amorphous InGaZnO4 of low density (4.75 g/cm³), 9 O atoms (those within 4 Å of the defect) at an O vacancy (charge 0; the missing O was bonded to 2 In and 1 Zn; nearest metals In at 1.8 Å, Zn at 2.2 Å, In at 2.5 Å, Ga at 3.3 Å and In at 3.6 Å); r2SCAN meta-GGA (remark: not checked against measurements; a learned potential made the glass; includes a lasting rearrangement of the glass); average initial-state O 1s BE shift vs. the same atoms in the defect-free cell 0.11 eV